Computed values

We ran DD-r2SCAN on W on a lattice site (W_C) in cubic carbon (C) in Fd3̄m (μ_tot(q = +2) = 0 μB, μ_tot(q = +1) = 1 μB) (remark: such barriers missed their lab check, and real ones can be far lower) and found that its classical capture barrier from the configuration-coordinate curves (hole capture at charge +1) is 0.34 eV and its Marcus capture barrier (hole capture at charge +1) is 0.05 eV.
We ran HSE on vanadium incorporated on the B sublattice in cubic boron nitride (μ_tot(q = +2) = 0 μB, μ_tot(q = +1) = 1 μB) (remark: such barriers missed their lab check, and real ones can be far lower) and found that its classical capture barrier from the configuration-coordinate curves (hole capture at charge +1) is 0.04 eV and its Marcus capture barrier (hole capture at charge +1) is 0.04 eV.
When Sr on Hf's site next to a vacancy of O in monoclinic HfO2 in P21/c (on the O site with 3 Hf neighbours at a mean 2.08 Å, net spin 0 μB at charge 0 and 1 μB at charge -1) is calculated with DD-r2SCAN (remark: from an extrapolated curve; such barriers missed their lab check, and real ones can be far lower), the classical capture barrier from the configuration-coordinate curves (electron capture at charge 0) is 0.03 eV.
When Cu incorporated on the La sublattice (Cu_La) in A-lanthanum sesquioxide (μ_tot(q = -1) = 1 μB, μ_tot(q = -2) = 0 μB) is calculated with DD-r2SCAN (remark: it has rearranged away from the named sites; one vibration describes it poorly; the host also self-traps holes; such barriers missed their lab check, and real ones can be far lower), the classical capture barrier from the configuration-coordinate curves (hole capture at charge -2) is 0.99 eV and the Marcus capture barrier (hole capture at charge -2) is 0.20 eV.
When Cu incorporated on the Sn sublattice (Cu_Sn) in tetragonal rutile tin(IV) oxide (μ_tot(q = 0) = 3 μB, μ_tot(q = -1) = 2 μB) is calculated with r²SCAN (remark: the spin is unsure; such barriers missed their lab check, and real ones can be far lower), the classical capture barrier from the configuration-coordinate curves (electron capture at charge 0) is 0.73 eV.
We ran r²SCAN on a pair made of Sb on a lattice site and Te on a lattice site (Sb_Si–Te_Si) in diamond cubic elemental silicon in Fd3̄m (μ_tot(q = +2) = 1 μB, μ_tot(q = +1) = 0 μB) (remark: it has rearranged away from the named sites; the pair isn't bound at some charges; one vibration describes it poorly; such barriers missed their lab check, and real ones can be far lower) and found that its classical capture barrier from the configuration-coordinate curves (hole capture at charge +1) is 0.14 eV.
When a pair made of F incorporated on the C sublattice and a missing C atom (F_C–V_C) in 4H-carborundum in P6₃mc (C h site and C k site, spin polarization 1 μB at q=+2, 0 μB at q=+1, metastable atomic arrangement at q=+2) is calculated with DD-r2SCAN (remark: it has rearranged away from the named sites; from an extrapolated curve; such barriers missed their lab check, and real ones can be far lower), the classical capture barrier from the configuration-coordinate curves (hole capture at charge +1) is 0.03 eV.
We ran HSE on a missing O atom (V_O) in alpha-beryllium monoxide (total spin moment of 1 μB in the -3 charge state and 0 μB in the -4 charge state, with a metastable structure in the -3 charge state) (remark: one charge is never the lowest (negative U); the same atoms are lower as another defect; an unsure charge correction; the carrier changes its orbital on the way; one vibration describes it poorly; such barriers missed their lab check, and real ones can be far lower) and found that its classical capture barrier from the configuration-coordinate curves (electron capture at charge -3) is 0.10 eV and its Marcus capture barrier (electron capture at charge -3) is 0.09 eV.
We ran HISS on a pair made of S incorporated on the O sublattice and Zr incorporated on the Si sublattice (S_O–Zr_Si) in alpha-quartz silicon(IV) oxide in P3₂21 (total spin moment of 1 μB in the +3 charge state and 0 μB in the +2 charge state, with a metastable structure in the +3 charge state) (remark: it has rearranged away from the named sites; an unsure charge correction; such barriers missed their lab check, and real ones can be far lower) and found that its classical capture barrier from the configuration-coordinate curves (hole capture at charge +2) is 0.12 eV and its Marcus capture barrier (hole capture at charge +2) is 0.13 eV.
We ran HSE on a pair made of Ca incorporated on the Al sublattice and H at an interstitial site (Ca_Al–Hᵢ) in wurtzite aluminium nitride (total spin moment of 0 μB in the 0 charge state and 1 μB in the -1 charge state, with a metastable structure in the -1 charge state) (remark: one charge is never the lowest (negative U); one vibration describes it poorly; such barriers missed their lab check, and real ones can be far lower) and found that its classical capture barrier from the configuration-coordinate curves (hole capture at charge -1) is 0.75 eV.
When Te on O's site in bixbyite In2O3 in Ia-3 (net spin 1 μB at charge +1 and 0 μB at charge 0) is calculated with HSE (remark: one charge is never the lowest (negative U); such barriers missed their lab check, and real ones can be far lower), the classical capture barrier from the configuration-coordinate curves (electron capture at charge +1) is 0.06 eV and the Marcus capture barrier (electron capture at charge +1) is 0.05 eV.
When Al incorporated on the Y sublattice (Al_Y) in C-type yttrium sesquioxide (yttrium site having 6 oxygen neighbours, mean distance 2.28 Å, excess of spin-up over spin-down worth 1 μB at charge +1 and 0 μB at charge 0) is calculated with r²SCAN (remark: the host also self-traps holes; from an extrapolated curve; such barriers missed their lab check, and real ones can be far lower), the classical capture barrier from the configuration-coordinate curves (hole capture at charge 0) is 0.08 eV and the Marcus capture barrier (hole capture at charge 0) is 0.11 eV.
When Ni on Ti's site in anatase TiO2 in I41/amd (net spin 0 μB at charge 0 and 1 μB at charge -1) is calculated with DD-r2SCAN (remark: the same atoms are lower as another defect; the host also self-traps holes; such barriers missed their lab check, and real ones can be far lower), the classical capture barrier from the configuration-coordinate curves (hole capture at charge -1) is 0.03 eV and the Marcus capture barrier (hole capture at charge -1) is 0.02 eV.
We ran DD-r2SCAN on a pair made of Mg incorporated on the Ga sublattice and a missing Ga atom (Mg_Ga–V_Ga) in wurtzite gallium mononitride in P6₃mc (μ_tot(q = -2) = 2 μB, μ_tot(q = -3) = 1 μB) (remark: the pair isn't bound at some charges; from an extrapolated curve; such barriers missed their lab check, and real ones can be far lower) and found that its classical capture barrier from the configuration-coordinate curves (hole capture at charge -3) is 1.83 eV.
When La incorporated on the Zr sublattice (La_Zr) in hafnium zirconate (HfZrO₄) in Pc (μ_tot(q = 0) = 1 μB, μ_tot(q = -1) = 0 μB) is calculated with r²SCAN (remark: the same atoms are lower as another defect; such barriers missed their lab check, and real ones can be far lower), the classical capture barrier from the configuration-coordinate curves (electron capture at charge 0) is 1.34 eV.
We ran r²SCAN on a pair made of Li incorporated on the Zn sublattice and N incorporated on the O sublattice (Li_Zn–N_O) in monoclinic indium gallium zinc oxide (InGaZnO₄) in P2/m (ordered-cation model, O site with local environment Ga×2, Zn×2, mean 2.03 Å, N↑ − N↓ equivalent to 1 μB at q = +1 and 0 μB at q = 0) (remark: one charge is never the lowest (negative U); the spin is unsure; such barriers missed their lab check, and real ones can be far lower) and found that its classical capture barrier from the configuration-coordinate curves (electron capture at charge +1) is 0.00 eV.